{"compound": "BaZrAl4SiGe3", "space_group": "Pm", "method": "GGA-PBE", "ΔE_mix vs. P2/m BaZrAl4Ge4 and P2/m BaZrAl4Si4 [meV atom⁻¹]": 3.934}